Simulation summary

1. underdense amorphous InGaZnO4 of density 5.24 g/cm³, In atom (neighbours O at 2.05, 2.07, 2.08, 2.10 and 2.30 Å; nearest metal In at 3.39 Å; 5.14 Å from the defect) at an O vacancy (charge +1; the missing O was bonded to 2 In and 1 Ga; nearest metals In at 1.9 Å, In at 2.0 Å, Ga at 2.1 Å, Ga at 2.9 Å and In at 3.5 Å): r2SCAN (remark: a learned potential made the glass; this form is never the stable one in HSE06) atomic s spin population ρ_s in the PAW sphere 0.003 electrons, p-electron spin moment of the atom within its PAW sphere 0.002 electrons, d spin density integrated over the atom's PAW sphere 0.001 electrons
2. a free-standing (111) film of 4 cation layers cut from non-polar orthorhombic (Pbcn) Hf0.5Zr0.5O2, indexed on a 4.9 × 5.7 × 5.2 Å cell, Hf and Zr in alternate planes, bare: r2SCAN+rVV10 (remark: the same calculation in HSE06 missed its lab check; it may have no barrier to the lower form; only metastable; the k-mesh can miss a band edge) IP (bulk VBM, higher-vacuum-level side) 7.77 eV, ionization energy from the bulk VBM at the surface with the lower vacuum level 7.65 eV
3. tin on the gallium site with added hydrogen near the interface of a-Al2O3 on a-InGa3Zn2O8, within non-crystalline InGa3Zn2O8, 6.3 Å from interface no. 1: HISS (remark: one site in one model; includes a wider rearrangement of the stack; its depth differs with its charge; not checked against measurements) reaction energy of passivation with H2 as the atomic reservoir, E_F at midgap of amorphous InGa3Zn2O8 (negative if exothermic) -2.24 eV
4. gas-phase dissociation InMe3(C2H4)⁻ → InMe2(C2H4) + CH3⁻: ωB97M-V//ωB97X-D3(BJ) (remark: not checked against measurements) E_diss at 0 K 3.00 eV
5. gaseous TiCp(OMe), name: (cyclopentadienyl)(methoxo)titanium: r2SCAN-D4//ωB97X-D3(BJ) (remark: not checked against measurements) vertical ionization potential 6.07 eV, IE_ad 5.97 eV
6. Pt (111), bare, MoO2Cl2 adsorbed on a full inhibitor layer of aniline (bound by aniline → aniline*; 1.8 per nm²), less one molecule per cell,, in-plane cell area 1.67 nm², pressure of the gas 10 Pa: transition-state theory on rev-vdW-DF2//r2SCAN+rVV10 (remark: not checked against measurements; with estimated vibrations) base-10 logarithm of the equilibrium fractional coverage of the intact adsorbate at 400 °C, without reactions -1.6
7. ScGe2 in Cmcm, r2SCAN structure, axes c < a < b: r2SCAN + Boltzmann transport with a constant mean free path (remark: this method missed its lab check; a component's sign depends on the scattering that is assumed; so anisotropic that a polycrystal's value can lie far from the mean) ordinary Hall coefficient R_0 at 295 K in a weak field parallel to a (negative for electron-like carriers) 1.38 ×10⁻¹⁰ m³/C, 295 K ordinary Hall coeff. (low field, B along b, − for electrons, + for holes) 0.888 ×10⁻¹⁰ m³/C, low-field ordinary Hall coeff. (295 K, B ∥ c, n-type negative) 3.71 ×10⁻¹⁰ m³/C, directionally averaged low-field Hall coefficient R_0 at T = 295 K 1.99 ×10⁻¹⁰ m³/C
8. bare Ru(0001), reaction [C5H14NSi]* + CoCp(CO)2 → C5H5* + [C5H14NSi]Co(CO)2* (CoCp(CO)2 = dicarbonyl(cyclopentadienyl)cobalt) at a full inhibitor layer of (dimethylamino)trimethylsilane (bound by SiMe3(NMe2) → SiC5H14N* + ½ H2; 1.9 per nm²), 1.57 nm² cell, gas at 10 Pa: transition-state theory on rev-vdW-DF2//r2SCAN+rVV10 (remark: not checked against measurements; from a constrained structure, not a true saddle; with estimated vibrations) common logarithm of the forward reaction rate coefficient (per second, from the adsorbed state) at 250 °C -11.7
9. a-Al2O3 with 7.2 F/nm², ligand transfer F* + SiHCl(CH3)2 → H* + SiFCl(CH3)2, which hands H to a top Al atom (originally bonded to 2 O and 2 F), surface unit cell of 1.11 nm²: r2SCAN+rVV10 (remark: one patch of a glass that a learned potential made; the surface is metastable, as it has a lower form) Bader charge of the reacting Al atom in the activated complex 2.59 e, Bader charge of the reacting F atom in the activated complex -0.89 e, Bader charge of the reacting Si atom in the activated complex 2.95 e, Bader charge of the reacting H atom in the activated complex -0.77 e
10. the reaction Co(acac)* + O* → Co(CH3C(O)CHC(CH2)O)* + OH* on Co(0001), acac: acetylacetonate: harmonic transition-state theory on r2SCAN+rVV10//rev-vdW-DF2 (remark: the same calculation in rev-vdW-DF2 missed its lab check on barriers; the barrier may be too low, as DFT didn't follow the whole path) log10 of the forward reaction rate per site in s⁻¹ at unit coverages and 200 °C 4.0, log10 of the forward reaction rate per site in s⁻¹ at unit coverages and 300 °C 5.5, log10 of the forward reaction rate per site in s⁻¹ at unit coverages and 400 °C 6.6, log10 of the reverse reaction rate per site in s⁻¹ at unit coverages and 300 °C 2.4
11. Ge(111), with one H on each top Ge atom, etch step (*Ge)SiHF2 + HCl(g) → *GeH + SiHClF2(g) (HCl breaking the last Si-Ge back bond), 1.25 nm² cell: RPBE//r2SCAN+rVV10 (remark: r2SCAN+rVV10 missed its lab check on barriers) activation energy E_a with respect to the adsorbed reactant state 1.51 eV, E(TS) − E(separated reactants) 1.53 eV, reverse barrier from the adsorbed products 2.28 eV
12. initially clean monoclinic HfO2(-111) with 0.8 × 10¹⁴ O atoms per cm² replaced, each by 2 Cl atoms, reaction O(surface) + 2 HCl(g) → 2 Cl(surface) + H2O(g), surface unit cell of 1.31 nm²: rev-vdW-DF2//r2SCAN+rVV10 (remark: not checked against measurements) average reaction energy from zero to this coverage -2.08 eV